compound	space group	case	theory	mean distance to the closest neighbouring atom [angstrom]	film thickness (nucleus to nucleus) [angstrom]	shortest nearest-neighbor distance [angstrom]
Na2HgO2 (110)	#139	4.9 Å film	PBE	2.126	2.598	1.991